First-principles data

compound & system & method & remark & result \\
\hline
α-cristobalite SiO2(101) with 4.9 Q3 silanols (single Si-OH) per nm² & reaction O-SiH(NMe2)2* + H2O + H2O → O-SiH(NMe2)(OH)* + HNMe2 + H2O (co-reactant's ligand exchange; following O-H* + SiH(NMe2)3 → O-SiH(NMe2)2* + HNMe2; the grafted Si is bonded to one O of the surface), A = 1.63 nm² per surface cell & rev-vdW-DF2//r²SCAN+rVV10 & r2SCAN+rVV10 missed its lab check on barriers & ΔE‡ (from the adsorbed state) 0.96 eV; energy of the transition state above the separated reactants -0.31 eV; reverse barrier from the adsorbed products 0.70 eV; overall reaction barrier, maximum energy rise from any state to a subsequent state, including product desorption 1.20 eV \\
Si(111) with every top Si atom bearing a single H & etch step (*Si)3SiH + CF2(g) → (*Si)2SiH-CF2-*Si (CF2 inserting into the Si-Si back bond), surface area of 1.15 nm² per cell & ωB97M-V//r²SCAN+rVV10 with a CCSD(T) cluster correction & r2SCAN+rVV10 missed its lab check on barriers & barrier height measured from the adsorbed state 1.01 eV; ΔETS (relative to the separated reactants) 0.89 eV; reverse reaction barrier 1.89 eV; highest overall barrier between any state and a later state on the energy profile 1.01 eV \\